Calculated properties

monoclinic Sr2ScSbO6 (No. 14) by DFT (r2SCAN) => r2SCAN electronic dielectric constant 3.89
tetragonal CO2 (No. 136) by DFT (r2SCAN) => r2SCAN electronic dielectric constant 1.93
monoclinic Cu2Ga2Te3S (No. 5) by DFT (r2SCAN) => r2SCAN electronic dielectric constant 10.79
monoclinic BiIn2AsS6 (No. 8) by DFT (r2SCAN) => r2SCAN electronic dielectric constant 8.89
monoclinic Ag2ZnSiS4 (No. 7) by DFT (r2SCAN) => r2SCAN electronic dielectric constant 5.76
Al2SiTe (I-42d) by DFT (r2SCAN) => r2SCAN electronic dielectric constant 9.69
tetragonal copper cadmium gallium selenide (CuCd2GaSe4) (No. 121) by DFT (r2SCAN) => r2SCAN electronic dielectric constant 8.24
orthorhombic magnesium cadmium selenide (MgCd2Se3) (No. 36) by DFT (r2SCAN) => r2SCAN electronic dielectric constant 5.47
wadeite-type K2TiSi3O9 by DFT (r2SCAN) => r2SCAN electronic dielectric constant 2.99
Ba5P2O2 (Ima2) by DFT (r2SCAN) => r2SCAN electronic dielectric constant 6.23
hexagonal perovskite Ba5Ta4O15 by DFT (r2SCAN) => r2SCAN electronic dielectric constant 4.39
fluorite CaF2 by DFT (r2SCAN) => r2SCAN electronic dielectric constant 2.20 [experimental value: electronic permittivity = 2.044 (fluorite, 200 K)]
calcite-type ZnCO3 by DFT (r2SCAN) => r2SCAN electronic dielectric constant 3.25
tetragonal AgGa2AsSe2 (No. 119) by DFT (r2SCAN) => r2SCAN electronic dielectric constant 9.35
Ba2ZnSe3 (Pnma) by DFT (r2SCAN) => r2SCAN electronic dielectric constant 5.56
rhombohedral Sr6BiAl(BO3)6 (No. 148) by DFT (r2SCAN) => r2SCAN electronic dielectric constant 3.18